Simulation summary

At the LC-ωPBE-D3(BJ)/SMD//B3LYP-D4 with no outer waters level, the aqueous conversion of [Si(C2HO4)(OH)3(H2O)] (trigonal bipyramidal, singlet, ligand bound by 1 carboxyl O, protonated at carboxyl O) to [Si(C2HO4)(OH)3] (tetrahedral, singlet, ligand bound by 1 carboxyl O, protonated at carboxyl O) (balanced by liquid water; ligand, in any protonation state: oxalate) (remark: not checked against measurements) shows a Gibbs energy change under standard-state conditions at 25 °C of -22.9 kJ/mol.